First-principles data

1. trigonal Al₃N₂Sb in P3m1: PET-MAD-S 1.6 (machine-learned potential) formation enthalpy -0.86 eV atom⁻¹
2. trigonal CGe₂SeTe₅ in P3m1: rev-vdW-DF2 unit-cell parameter a 4.003 Å, lattice parameter c 16.37 Å, density 6.389 g cm⁻³, mean NN distance 2.767 Å
3. monoclinic Al₂AsIn₄N₄P in Cm, +1% uniaxial deformation along [010]: r2SCAN unit-cell parameter a 13.19 Å, unit cell dimension b 3.731 Å, lattice parameter c 8.742 Å, density 5.410 g cm⁻³, mean NN distance 2.090 Å, shortest As–neighbor distance in the first coordination shell 2.366 Å
4. trigonal CaCdH₂Sn in P3m1, at the lattice parameters of SrCdSnH₂: HSEsol calculated Eg 0.00 eV